Calculated properties

Compound & Symmetry & Case & lab value & Theory & Result \\
\hline
BaIrIn₂ & Cmcm & - & - & DFT (r2SCAN) & density ρ 8.81 g/cm^3; energy relative to competing phases -12 meV per atom; cohesive energy per atom 3.99 eV atom⁻¹; density of states at the Fermi level 0.48 per eV per atom \\
CaPd₂Zn & I4/mmm & - & - & DFT (r2SCAN) & density ρ 7.70 g/cm^3; cohesive energy per atom 3.49 eV atom⁻¹; density of states at the Fermi level 0.238 per eV per atom \\
Ti₂Tc & I4/mmm & - & - & DFT (r2SCAN) & density ρ 6.75 g/cm^3; cohesive energy per atom 5.60 eV atom⁻¹; density of states at the Fermi level 0.62 per eV per atom \\
RbB₂F₇ & C2 & - & - & r²SCAN+rVV10 & density ρ 2.98 g/cm^3; energy relative to competing phases 19 meV per atom; cohesive energy per atom 5.12 eV atom⁻¹ \\
Pt₄Se₃Br₂ & I4̄m2 & - & - & DFT (r2SCAN) & density ρ 9.15 g/cm^3 \\
Li3P & P6/mmm & - & Li3P (Na3As type, P63/mmc): density = 1.43 g/cm³ (298 K) & DFT (r2SCAN) & density ρ 1.09 g/cm^3; energy relative to competing phases 108 meV per atom; cohesive energy per atom 2.72 eV atom⁻¹ \\
PbVS2 & P63/mmc & - & - & DFT (r2SCAN) & density ρ 6.47 g/cm^3; energy relative to competing phases 113 meV per atom; cohesive energy per atom 4.23 eV atom⁻¹; density of states at the Fermi level 0.35 per eV per atom \\
LaRhBi & F4̄3m & - & - & r²SCAN+rVV10 & density ρ 9.42 g/cm^3; cohesive energy per atom 5.01 eV atom⁻¹; density of states at the Fermi level 1.847 per eV per atom \\
BaGaH₅ & R32 & - & - & DFT (PBE) & density ρ 3.95 g/cm^3; energy relative to competing phases 37 meV per atom; cohesive energy per atom 2.50 eV atom⁻¹ \\
Cs₂NaSbS₄ & I4̄2m & - & - & r²SCAN+rVV10 & density ρ 3.57 g/cm^3; energy relative to competing phases 27 meV per atom; cohesive energy per atom 3.27 eV atom⁻¹ \\
TlCrO₃ & R3c & - & - & r²SCAN+U+rVV10 & density ρ 9.10 g/cm^3; energy relative to competing phases 19 meV per atom \\
Tl₂HgSnSe₄ & I4̄2m & - & density = 7.7871 g/cm³ (tetragonal, X-ray density) & r²SCAN+rVV10 & density ρ 7.76 g/cm^3; energy relative to competing phases -14 meV per atom; cohesive energy per atom 2.90 eV atom⁻¹ \\
K₂NiB₂S₅ & P2/c & - & - & DFT (r2SCAN) & density ρ 2.08 g/cm^3; energy relative to competing phases 73 meV per atom; cohesive energy per atom 4.19 eV atom⁻¹ \\
CaSiS3 & Cmce & - & - & r²SCAN+rVV10 & density ρ 2.34 g/cm^3; cohesive energy per atom 4.69 eV atom⁻¹ \\
Ba3CrN3 & P63/m & - & - & DFT (PBE) & density ρ 5.02 g/cm^3; energy relative to competing phases -28 meV per atom; cohesive energy per atom 4.44 eV atom⁻¹; density of states at the Fermi level 0.13 per eV per atom \\
BiZnO₃ & R3̄ & no spin & - & DFT (r2SCAN) & density ρ 7.76 g/cm^3; cohesive energy per atom 3.71 eV atom⁻¹ \\
Tl₄TiO₄ & I4₁/a & - & - & DFT (r2SCAN) & density ρ 6.85 g/cm^3; energy relative to competing phases 46 meV per atom; cohesive energy per atom 4.27 eV atom⁻¹ \\
L21 PrAu₂In & - & - & - & DFT (r2SCAN) & density ρ 11.92 g/cm^3; energy relative to competing phases -30 meV per atom; density of states at the Fermi level 0.38 per eV per atom \\
CaTaN₂ & Fd3̄m & - & - & DFT (PBEsol) & density ρ 8.78 g/cm^3; density of states at the Fermi level 0.22 per eV per atom \\
KNa₂Bi₃ & Pmmm & - & - & r²SCAN+rVV10 & density ρ 6.50 g/cm^3; energy relative to competing phases 16 meV per atom; cohesive energy per atom 2.21 eV atom⁻¹; density of states at the Fermi level 0.32 per eV per atom \\
AlVO₄ & Fd3̄m & - & - & DFT (r2SCAN) & density ρ 3.60 g/cm^3; energy relative to competing phases 164 meV per atom; cohesive energy per atom 5.97 eV atom⁻¹ \\
NaAlSiO₄ & P2₁/c & - & NaAlSiO4 (carnegieite, triclinic): density = 2.57 g/cm³ & r²SCAN+rVV10 & density ρ 2.47 g/cm^3; energy relative to competing phases 56 meV per atom; cohesive energy per atom 5.96 eV atom⁻¹ \\
Hf₂NS & P6₃/mmc & - & - & DFT (r2SCAN) & density ρ 11.65 g/cm^3; cohesive energy per atom 6.76 eV atom⁻¹; density of states at the Fermi level 0.39 per eV per atom \\
Sr3ZnN & Pm-3m & - & - & DFT (r2SCAN) & density ρ 3.96 g/cm^3; energy relative to competing phases 95 meV per atom; cohesive energy per atom 2.72 eV atom⁻¹; density of states at the Fermi level 0.63 per eV per atom \\